Calculated properties

orthorhombic Sr2PtH6 (space group Cmce), (1 1 0) slab, 7.7 Å film by DFT-HSE06 -> calculated electronic band gap 2.98 eV
Ta2AuAl (space group P4mm), (110) surface, 6.0 Å film by r2SCAN+SOC -> calculated electronic band gap 0.00 eV
NiSbO4 (space group I41md) by DFT-HSE06 (remark: doubtful) -> calculated electronic band gap 0.72 eV
Hf4NbN5 (space group I4/m), (001) surface, 6.7 Å film by DFT-PBEsol -> calculated electronic band gap 0.00 eV
monoclinic MgAs2P2 (space group P21/c) by DFT-HSE06 -> calculated electronic band gap 0.79 eV
hexagonal PtAg5 (space group P-62m) by DFT-HSE06 -> calculated electronic band gap 0.00 eV
monoclinic Ge3Si (space group P21/m), (1 1 0) slab, 10.1 Å film, hydrogen-capped by DFT-r2SCAN -> calculated electronic band gap 1.45 eV
tetragonal SrNiSi3 (space group I4mm), (1 0 0) slab, 10.4 Å film by DFT-HSE06 -> calculated electronic band gap 0.00 eV
CoPt3, (111) film, about 11 Å thick, with Fe for the outermost Co by PBEsol+DMFT -> calculated electronic band gap 0.00 eV
hexagonal Zr2InN (space group P63/mmc) by DFT-HSE06 -> calculated electronic band gap 0.00 eV
In3P2As (space group C2), (100) surface, 6.3 Å film by DFT-HSE06 -> calculated electronic band gap 1.24 eV
monoclinic PdNb2Te5Se (space group Cm) by HISS -> calculated electronic band gap 0.00 eV
orthorhombic Ti5Ru6Al (space group Immm), (0 0 1) slab, 6.4 Å film by HSE12s -> calculated electronic band gap 0.00 eV
orthorhombic Mg3Te2Se (space group Immm) by HSE12 -> calculated electronic band gap 1.38 eV
monoclinic CoIrCu4In6 (space group C2/m) by DFT-HSE06 -> calculated electronic band gap 0.00 eV
monoclinic Sn3Si2GeN8 (space group Cm) by evGW0@r2SCAN -> calculated electronic band gap 2.38 eV
cubic Fr2KYBr6 (space group Fm-3m), (1 1 0) slab, 16.5 Å film by DFT-HSE06 -> calculated electronic band gap 5.04 eV
AuCu8, (101) film, about 10 Å thick ({311} on the underlying cubic axes), with Mn for the outermost Cu by DFT-HSE06 -> calculated electronic band gap 0.00 eV
tetragonal CsRb2TcO4 (space group I-42m) by TPSSh -> calculated electronic band gap 1.60 eV
Au4Ag5 (space group I4/mmm), (110) surface, 6.1 Å film by DFT-PBEsol -> calculated electronic band gap 0.00 eV
ScF3 (space group Pm-3m) by evGW0@r2SCAN -> calculated electronic band gap 12.38 eV
tetragonal Fe8Zn (space group I4/mmm), (1 0 0) slab, 8.4 Å film by DFT-PBEsol -> calculated electronic band gap 0.00 eV
La4Zn3Ga (space group R-3m), (11-20) surface, 10.4 Å film by DFT-HSE06 -> calculated electronic band gap 0.00 eV
Ca3SeTe2 (space group P-3m1) by evGW0@PBEsol -> calculated electronic band gap 2.87 eV
InGa2V3C3Ge3, freestanding sheet by MS2 -> calculated electronic band gap 0.00 eV
trigonal LaAu2ZnGa2 (space group P-3m1), (11-20) slab, 6.6 Å film by DFT-HSE06 -> calculated electronic band gap 0.00 eV
RbNaMgO2 (space group C2/c), (001) surface, 9.3 Å film by DFT-HSE06 -> calculated electronic band gap 2.88 eV
orthorhombic NaH3O2 (space group Pbca), freestanding sheet, 1 layer by r2SCAN+D3(BJ)-ATM -> calculated electronic band gap 5.04 eV
hexagonal Ti2Ta (space group P6/mmm), (10-11) slab, 6.8 Å film by HSEsol -> calculated electronic band gap 0.00 eV
orthorhombic Cu4ZnCdAl2Te8 (space group Amm2) by MN12-SX -> calculated electronic band gap 0.00 eV
ZrPt2Si2 (space group P4/nmm) by DFT-HSE06 -> calculated electronic band gap 0.00 eV
tetragonal Mg4Rh5Ge (space group P4/mmm) by DFT-HSE06 -> calculated electronic band gap 0.00 eV